ZnIrSr2(11-20) surface in R3m, No. 160, 6.5 Å thick layer by MACE-MPA-0 (machine-learned potential) → surface energy 0.64 J m-2
ordered CaCu2Si0.5Ge0.5(10-10) surface in P-3m1, No. 164, 10.6 Å thick layer by r²SCAN-L (remark: doubtful: it includes the strain energy of another functional's geometry) → surface energy 1.26 J m-2
Ta5W4Cu in P4/mmm, (101) surface, 12.6 Å film by r²SCAN+SOC → surface energy 3.44 J m-2
In6YLa5(001) surface in Immm, No. 71, 8.2 Å thick layer by r²SCAN+D3(BJ)+SOC (remark: doubtful: it includes the strain energy of another functional's geometry) → surface energy 1.01 J m-2
Ga4Pt2Y3(001) surface in C2/m, No. 12, 15.4 Å thick layer by r2SCAN meta-GGA → surface energy 1.25 J m-2
LuYO3(11-20) surface in R3c, No. 161, 8.5 Å thick layer by WC (remark: doubtful: it includes the strain energy of another functional's geometry) → surface energy 1.39 J m-2
CuPd2Fe(100) surface in I4/mmm, No. 139, 5.8 Å thick layer by HISS (remark: doubtful: it includes the strain energy of another functional's geometry) → surface energy 1.27 J m-2
orthorhombic KCNS(010) surface, 16.4 Å thick layer by DFT (PBEsol) → surface energy 0.18 J m-2
MgCuP in F-43m, (110) surface, 6.1 Å film by optB88-vdW (remark: doubtful: it includes the strain energy of another functional's geometry) → surface energy 1.01 J m-2
GaCuPd(100) surface in I4mm, No. 107, 4.6 Å thick layer by WC → surface energy 1.73 J m-2
SnInSb(11-20) surface in R3m, No. 160, 6.3 Å thick layer by r2SCAN meta-GGA → surface energy 0.31 J m-2
Ga2Co3V(110) surface in P4/mmm, No. 123, 7.6 Å thick layer by HSE12s (remark: doubtful: it includes the strain energy of another functional's geometry) → surface energy 2.18 J m-2
Ti2Ni in I4/mcm, (101) surface, 13.2 Å film by HSE06 hybrid DFT (remark: doubtful: it includes the strain energy of another functional's geometry) → surface energy 2.10 J m-2
Ir2Mg2Sr(100) surface in I4/mmm, No. 139, 13.1 Å thick layer by N12 → surface energy 1.30 J m-2
Pt2CoGe4(010) surface in C2/m, No. 12, 8.3 Å thick layer by rev-vdW-DF2 (remark: doubtful: it includes the strain energy of another functional's geometry) → surface energy 1.49 J m-2
SnLaMg(100) surface in I4/mmm, No. 139, 6.8 Å thick layer by r²SCAN+SOC (remark: doubtful: it includes the strain energy of another functional's geometry) → surface energy 1.09 J m-2
CdGe2O5 in P-1, (100) surface, 9.7 Å film by SOGGA (remark: doubtful: it includes the strain energy of another functional's geometry) → surface energy 1.13 J m-2
Au2NpSi2(100) surface in I4/mmm, No. 139, 8.3 Å thick layer by MACE-MPA-0 (machine-learned potential) → surface energy 1.09 J m-2
HfN(10-10) surface in P63/mmc, No. 194, 5.4 Å thick layer by HISS (remark: doubtful: it includes the strain energy of another functional's geometry) → surface energy 2.08 J m-2
SnTe3(110) surface in P4/mmm, No. 123, 15.7 Å thick layer by HSE06 hybrid DFT (remark: doubtful: it includes the strain energy of another functional's geometry) → surface energy 0.13 J m-2
NbRh in P21/m, (010) surface, 9.1 Å film by r2SCAN meta-GGA → surface energy 2.44 J m-2
IrLaSbO6(11-20) surface in P312, No. 149, 5.3 Å thick layer by r2SCAN meta-GGA → surface energy 1.25 J m-2
α-UO3(10-10) surface in P-3m1, No. 164, 9.8 Å thick layer by SevenNet-0 (machine-learned potential) → surface energy 0.47 J m-2
PtMnGe(11-20) surface in P-6m2, No. 187, 8.5 Å thick layer by MACE-MPA-0 (machine-learned potential) → surface energy 1.25 J m-2